According to PET-OMat-S+D3(BJ) (machine-learned potential), triclinic HfZr2Se3S3 (P1) has a Voigt–Reuss–Hill shear modulus of 28.04 GPa, a Hill Young's modulus EH of 68.44 GPa, a frequency of the highest optical mode at Γ in the computed cell of 310.4 1/cm, an alloy formation enthalpy from the P-31m parent compounds HfZr2Se6 and HfZr2S6 of 2.781 meV/atom and a polycrystalline Poisson's ratio ν (Hill average) of 0.220.